DFT results

Within DFT-HSE06, HfNb2Ir9 (space group P-3m1) is found to have a DOS within ~0.4 eV of E_F of 0.282 states/eV per atom, an isotropic shear modulus μ (Hill approximation) of 225.4 GPa, a VRH Young's modulus of 554.1 GPa, a ΔH_mix relative to NbIr3 (Pm-3m) and HfIr3 (Pm-3m) of -20.45 meV/atom, a Hill-averaged Poisson ratio of 0.229 and a v_L (polycrystal) of 5.721 km/s.

Within r²SCAN-L, a substitutional antimony impurity at the tin site (Sb_Sn) (site 1 of 8) in AuCuSn2 (space group #156) (1/24 substitution) is found to have a DOS within ~0.4 eV of E_F of 0.356 states/eV per atom.

Within SOGGA, Ca2CoPt3Si4 (space group #115) is found to have a DOS within ~0.4 eV of E_F of 0.478 states/eV per atom, a spin polarization near the Fermi level of 2.72 % and a highest spin moment of any atom of 0.585 μB.

Within DFT (LDA), a neutral Ti vacancy (site 3 of 3) in TiCu2Al (space group P4mm) (48-atom cell) is found to have a DOS within ~0.4 eV of E_F of 0.568 states/eV per atom.

Within r²SCAN+D3(BJ)-ATM+SOC, Hf3Zr3VBi2 (space group #157) (remark: doubtful: the average over energy may be far from the value at the Fermi level itself, and can even change the other way) is found to have a DOS within ~0.4 eV of E_F of 0.757 states/eV per atom.

A neutral Ga vacancy (site 2 of 2) in Ba2InGa3 (space group Fmmm) (24-atom cell) was studied in optB88-vdW, where its DOS within ~0.4 eV of E_F equals 0.654 states/eV per atom.

W2Ru2CoPdSi6 (space group #42) was studied in DFT-PBEsol, where its DOS within ~0.4 eV of E_F equals 0.362 states/eV per atom and its ΔH_mix relative to WRuCoSi3 (Pmm2) and WRuPdSi3 (Pmm2) equals -9.581 meV/atom.

Within BEEF-vdW, LaNb2Fe9 (space group #12) is found to have a DOS within ~0.4 eV of E_F of 1.115 states/eV per atom, a spin polarization near the Fermi level of -17.95 % and a highest spin moment of any atom of 2.203 μB.

Within DFT-HSE06, a substitutional calcium impurity at the magnesium site (Ca_Mg) in Mg2LaPt2 (space group #10) (1/12 substitution) is found to have a DOS within ~0.4 eV of E_F of 0.443 states/eV per atom.

Within SCAN+rVV10, orthorhombic MnAl6 is found to have a DOS within ~0.4 eV of E_F of 0.301 states/eV per atom.

Within MS-PBEl, a neutral interstitial nitrogen atom (N_i) in Sc2Pd2Pb (space group #127) (periodic cell with 30 atoms) is found to have a DOS within ~0.4 eV of E_F of 0.505 states/eV per atom.

YAg6Al4 (space group #187) was studied in DFT (LDA), where its DOS within ~0.4 eV of E_F equals 0.343 states/eV per atom.

Within DFT-PBEsol, a substitutional silver impurity at the indium site (Ag_In) in MgPd3In3 (space group #166) (1/12 substitution) is found to have a DOS within ~0.4 eV of E_F of 0.387 states/eV per atom.

Within DFT (LDA), Br substituting for B (6-fold site) in Ru2B3 (space group P63/mmc) (1 in 24) is found to have a DOS within ~0.4 eV of E_F of 0.379 states/eV per atom.

La4CuPdSn8 (space group Cm) was studied in DFT-PBEsol, where its DOS within ~0.4 eV of E_F equals 0.403 states/eV per atom and its ΔH_mix relative to La2CuSn4 (Amm2) and La2PdSn4 (Amm2) equals -2.355 meV/atom.

Within MS-PBEl, Y2FePt3Si4 (space group #21) is found to have a DOS within ~0.4 eV of E_F of 0.382 states/eV per atom.

Within DFT (LDA), As substituting for Bi (next to 8 Bi and 4 Ca) in CaLaBi6 (space group P4/mmm) (1 in 24) is found to have a DOS within ~0.4 eV of E_F of 0.565 states/eV per atom.

Within DFT-r2SCAN, CoPd7 (space group #225) (remark: doubtful) is found to have a DOS within ~0.4 eV of E_F of 0.944 states/eV per atom and a spin polarization near the Fermi level of -44.41 %.

A substitutional cobalt impurity at the copper site (Co_Cu) (next to 5 Al, 2 Cu and 3 Pt) in Pt2Cu3Al4 (space group #10) (1/12 substitution) was studied in DFT-r2SCAN, where its DOS within ~0.4 eV of E_F equals 0.339 states/eV per atom.

Nb3MoRu2 (space group P4/mmm) was studied in SCAN, where its DOS within ~0.4 eV of E_F equals 0.816 states/eV per atom.

Within vdW-DF3-opt2, LaRh2PtB (space group #10) is found to have a DOS within ~0.4 eV of E_F of 0.250 states/eV per atom.

Within DFT-HSE06, neutral indium on the platinum site (In_Pt) (site 1 of 3) in Pt5In2 (space group #66) (periodic cell with 28 atoms) is found to have a DOS within ~0.4 eV of E_F of 0.323 states/eV per atom.

Within r²SCAN+SOC, a substitutional antimony impurity at the tantalum site (Sb_Ta) in L12 TaRh3 (1/8 substitution) is found to have a DOS within ~0.4 eV of E_F of 0.587 states/eV per atom.

Within DFT-r2SCAN, a substitutional silver impurity at the iridium site (Ag_Ir) in IrGa4Al (space group #140) (25% Ag doping) (remark: doubtful: the k-mesh, or the interpolation on it, may be too coarse) is found to have a DOS within ~0.4 eV of E_F of 0.317 states/eV per atom.